Fr2NiF4 [I4/mmm] by PET-MAD-S 1.6 (machine-learned potential) => arithmetic mean of the Voigt and Reuss shear moduli 6.24 GPa, Young's modulus (Voigt–Reuss–Hill average) 17.04 GPa, stiffness matrix element C11 23.72 GPa, stiffness matrix element C12 18.07 GPa, stiffness matrix element C13 17.78 GPa, stiffness matrix element C33 41.88 GPa